DFT results

* Σ67 (972)[-111] symmetric tilt grain boundary in bcc W: PBEsol with spin–orbit coupling + Landauer transport (remark: the same calculation in r2SCAN missed its lab check) RA 1.42 fΩ m², mean electron reflectivity 52.2 %, conductance per area from the Landauer formula 0.3669 ×10¹⁵ S/m²
* rock-salt TiC(001) / bcc W(110) junction, bottom-to-top order, 5:7 surface-cell match, maximum strain 1.8%, 9° twist between close-packed rows of successive crystals: PBEsol + Landauer transport (remark: the same calculation in r2SCAN missed its lab check on sharp joins of pure metals; an idealized interface) RA 7.17 fΩ m², average reflection probability for electrons incident from the lower TiC 63.9 %, ⟨R⟩ for electrons impinging from the top W lead 88.4 %, conductance per area from the Landauer formula 0.1061 ×10¹⁵ S/m²
* hcp Ru(0001) / 4 atomic planes of fcc Rh(111) / hcp Ru(0001) junction, stack given from the bottom up, maximum strain 0.4%, parallel close-packed rows: r2SCAN + Landauer transport (remark: this method missed its lab check on sharp joins of pure metals; an idealized interface) RA 0.289 fΩ m², mean electron reflectivity 32.7 %, conductance per area from the Landauer formula 1.133 ×10¹⁵ S/m²
* hcp Ru(0001) / 4 atomic planes of Mo2N (fcc metal with ordered N in half of its octahedral holes)(001) / hcp Ru(0001) junction, layers named in order from the bottom, domain matching 17:6:17 in surface cells, strain within 2.3%, close-packed rows offset in azimuth by 4° then 4° relative to the preceding layer: PBEsol + Landauer transport (remark: the same calculation in r2SCAN missed its lab check on sharp joins of pure metals; an idealized interface) RA 1.99 fΩ m², mean electron reflectivity 77.0 %, conductance per area from the Landauer formula 0.3864 ×10¹⁵ S/m²
* the Σ77 (645)[11-2] symmetric tilt grain boundary in CsCl-type IrAl: r2SCAN + Landauer transport (remark: this method missed its lab check on pure metals' clean boundaries; may not be converged) RA 6.40 fΩ m², mean electron reflectivity 66.5 %, conductance per area from the Landauer formula 0.1038 ×10¹⁵ S/m²
* Σ43 (335)[1-10] symmetric tilt grain boundary in rock-salt TaC: PBEsol + Landauer transport (remark: the same calculation in r2SCAN missed its lab check on pure metals' clean boundaries) RA 1.12 fΩ m², mean electron reflectivity 55.6 %, conductance per area from the Landauer formula 0.4978 ×10¹⁵ S/m²
* Σ5 (430)/(100)[001] asymmetric tilt grain boundary in fcc Ag: PBEsol + Landauer transport (remark: the same calculation in r2SCAN missed its lab check) RA 0.225 fΩ m², average electron reflection coefficient, incident from the (430) grain 18.7 %, average electron reflection coefficient, incident from the (100) grain 14.1 %, conductance per area from the Landauer formula 0.7312 ×10¹⁵ S/m²
* Σ7 (41-50)[0001] symmetric tilt grain boundary in hcp Ru: LAK + Landauer transport (remark: the same calculation in r2SCAN missed its lab check) RA 0.783 fΩ m², mean electron reflectivity 53.1 %, conductance per area from the Landauer formula 0.6785 ×10¹⁵ S/m²
* Al substituting for Sc at the asymmetric 35.4° grain boundary (1 -4 1)/(-11 -4 5) (Σ27) in L12 Al3Sc, minimum-energy configuration among those tested, 3.76 antisite atoms/nm²: PBEsol + Landauer transport (remark: the same calculation in r2SCAN missed its lab check on pure metals' clean boundaries) RA 1.72 fΩ m², average electron reflection coefficient, incident from the (1 4̄ 1) grain 50.1 %, average electron reflection coefficient, incident from the (1̄1 4̄ 5) grain 49.1 %, conductance per area from the Landauer formula 0.2889 ×10¹⁵ S/m²
* Σ29 (423)[11-2] symmetric tilt grain boundary in CsCl-type NiAl: PBEsol + Landauer transport (remark: the same calculation in r2SCAN missed its lab check on pure metals' clean boundaries) RA 0.501 fΩ m², mean electron reflectivity 34.7 %, conductance per area from the Landauer formula 0.6933 ×10¹⁵ S/m²
* (8̄ 3̄ 1)/(4 1 1) asymmetric boundary (misorientation angle 52°) in CuAl₂ (θ): PBEsol + Landauer transport (remark: the same calculation in r2SCAN missed its lab check on pure metals' clean boundaries) RA 1.00 fΩ m², average electron reflection coefficient, incident from the (8̄ 3̄ 1) grain 48.7 %, average electron reflection coefficient, incident from the (4 1 1) grain 49.4 %, conductance per area from the Landauer formula 0.4906 ×10¹⁵ S/m²
* fcc Cu(111) / one sheet of graphene / fcc Cu(111) junction, listed from the bottom up, strained by up to 1.3%, close-packed rows parallel, the two leads aligned, taking the sheet's zigzag rows: LAK + Landauer transport (remark: the same calculation in r2SCAN missed its lab check on sharp joins of pure metals; an idealized interface) RA 26.0 fΩ m², mean electron reflectivity 96.7 %, conductance per area from the Landauer formula 0.03722 ×10¹⁵ S/m²
* Σ33 (225)[1-10] symmetric tilt grain boundary in fcc Ir: LAK + Landauer transport (remark: the same calculation in r2SCAN missed its lab check) RA 0.624 fΩ m², mean electron reflectivity 55.4 %, conductance per area from the Landauer formula 0.8882 ×10¹⁵ S/m²
* the CsCl-type RuAl(110) / 7 atomic planes of Ti-terminated rock-salt TiN(111) / CsCl-type RuAl(110) junction, listed from the bottom up, matched at 6:10:6 surface cells, strained by up to 1.6%, each crystal's close-packed rows turned from the last one's by 19° then 19°: LAK + Landauer transport (remark: the same calculation in r2SCAN missed its lab check on sharp joins of pure metals; an idealized interface) RA 3.47 fΩ m², mean electron reflectivity 82.6 %, conductance per area from the Landauer formula 0.2378 ×10¹⁵ S/m²
* asymmetric 80° (5 1 2)/(1 1̄ 1̄0) bicrystal boundary in Ru₂Al₃ (Os₂Al₃ prototype): LAK + Landauer transport (remark: the same calculation in r2SCAN missed its lab check on pure metals' clean boundaries; a form of nearly equal energy has another resistance) RA 3.55 fΩ m², average electron reflection coefficient, incident from the (5 1 2) grain 64.9 %, average electron reflection coefficient, incident from the (1 1̄ 1̄0) grain 56.0 %, conductance per area from the Landauer formula 0.1705 ×10¹⁵ S/m²
* the Σ41 (443)[1-10] symmetric tilt grain boundary in fcc Al: LAK + Landauer transport (remark: the same calculation in r2SCAN missed its lab check) RA 0.344 fΩ m², mean electron reflectivity 32.0 %, conductance per area from the Landauer formula 0.9294 ×10¹⁵ S/m²
* the Σ29 (730)[001] symmetric tilt grain boundary in fcc Cu: PBEsol + Landauer transport (remark: the same calculation in r2SCAN missed its lab check) RA 0.148 fΩ m², mean electron reflectivity 14.6 %, conductance per area from the Landauer formula 0.9867 ×10¹⁵ S/m²
* bcc Mo(110) / 3 atomic planes of Ta-terminated rock-salt TaN(111) / bcc W(110) junction, layers named in order from the bottom, domain matching 6:5:6 in surface cells, strain within 1.1%, close-packed rows offset in azimuth by 19° then 19° relative to the preceding layer: LAK + Landauer transport (remark: the same calculation in r2SCAN missed its lab check on sharp joins of pure metals; an idealized interface) RA 2.36 fΩ m², 1 − T̄ for electrons incident from the lower Mo (T̄ = mean transmission probability) 74.3 %, ⟨R⟩ for electrons impinging from the top W lead 60.0 %, conductance per area from the Landauer formula 0.2851 ×10¹⁵ S/m²
* L12 Al3Sc(111) / about 10 Å of melt-quenched TaN / L12 Al3Sc(111) junction, lowest total energy among 3 small samples, order bottom to top, close-packed directions parallel, twinned leads: r2SCAN + Landauer transport (remark: this method missed its lab check on sharp joins of pure metals; a learned potential made the glass; the film has reacted with the leads) RA 6.81 fΩ m², mean electron reflectivity 78.6 %, conductance per area from the Landauer formula 0.1154 ×10¹⁵ S/m²
* CsCl-type RuAl(110) / about 10 Å of melt-quenched Ta2N / CsCl-type RuAl(110) junction, minimum-energy sample out of 3 small ones, bottom layer first, close-packed directions ∥: PBEsol + Landauer transport (remark: the same calculation in r2SCAN missed its lab check on sharp joins of pure metals; a learned potential made the glass; the film has at least partly crystallized) RA 4.14 fΩ m², mean electron reflectivity 85.0 %, conductance per area from the Landauer formula 0.2052 ×10¹⁵ S/m²
* Σ19 (331)[1-10] symmetric tilt grain boundary in bcc Ta: LAK + Landauer transport (remark: the same calculation in r2SCAN missed its lab check; may depend on the cell's size) RA 0.905 fΩ m², mean electron reflectivity 59.6 %, conductance per area from the Landauer formula 0.6586 ×10¹⁵ S/m²
* hcp Ru(0001) / about 15 Å of melt-quenched TiN / hcp Ru(0001) junction, minimum-energy sample out of 3 small ones, bottom layer first, close-packed directions ∥: PBEsol + Landauer transport (remark: the same calculation in r2SCAN missed its lab check on sharp joins of pure metals; a learned potential made the glass) RA 6.40 fΩ m², mean electron reflectivity 91.5 %, conductance per area from the Landauer formula 0.1430 ×10¹⁵ S/m²
* (101) symmetric tilt boundary with tilt axis [010] in C11b MoSi₂: LAK + Landauer transport (remark: the same calculation in r2SCAN missed its lab check on pure metals' clean boundaries; sensitive to the cell, as the crystal has few channels) RA 3.38 fΩ m², mean electron reflectivity 27.7 %, conductance per area from the Landauer formula 0.08187 ×10¹⁵ S/m²
* the asymmetric 48.6° grain boundary (2 -5 0)/(-14 -1 8) (Σ87) in fluorite CoSi2: PBEsol + Landauer transport (remark: the same calculation in r2SCAN missed its lab check on pure metals' clean boundaries; without spin, though a magnetic state lies lower; may not be converged) RA 2.62 fΩ m², average electron reflection coefficient, incident from the (2 5̄ 0) grain 67.8 %, average electron reflection coefficient, incident from the (1̄4 1̄ 8) grain 68.1 %, conductance per area from the Landauer formula 0.2590 ×10¹⁵ S/m²